First-principles data

Compound  Space group  System  Functional  Remark  Result
Be2Ti  Fd-3m  at 9 GPa  rSCAN  -  density of states within about 0.2 eV of the Fermi energy 0.324 states/eV per atom; near-EF spin polarization 40.32 %; largest atomic spin magnetic moment 0.873 Bohr magnetons
PtNi₃Si₄  #6  biaxially strained by -1.5% in the (001) plane  GGA-PBE  -  density of states within about 0.2 eV of the Fermi energy 0.286 states/eV per atom
TiWO₅  #38  biaxially strained by +1.5% in the (010) plane  GGA-PBE  doubtful: the cell's symmetry or starting geometry may have kept it from a lower structure  density of states within about 0.2 eV of the Fermi energy 0.087 states/eV per atom
Th2Sn3Bi3  R-3m  +3% uniaxial strain along [0001], other dimensions held  GGA-PBEsol  doubtful  density of states within about 0.2 eV of the Fermi energy 0.679 states/eV per atom
Fe₃GaB  #221  -  WC  -  density of states within about 0.2 eV of the Fermi energy 0.769 states/eV per atom; near-EF spin polarization -66.56 %; largest atomic spin magnetic moment 1.420 Bohr magnetons
ordered PtGe₀.₅Si₀.₅  #26  -  GGA-PBE  -  density of states within about 0.2 eV of the Fermi energy 0.247 states/eV per atom
WReS₃Te  #156  -  r2SCAN meta-GGA  -  density of states within about 0.2 eV of the Fermi energy 0.410 states/eV per atom
CrNi₃  #166  -  r2SCAN meta-GGA  -  density of states within about 0.2 eV of the Fermi energy 1.290 states/eV per atom; average electron speed at the Fermi level 2.830 10⁵ m/s; near-EF spin polarization -38.60 %; largest atomic spin magnetic moment 0.611 Bohr magnetons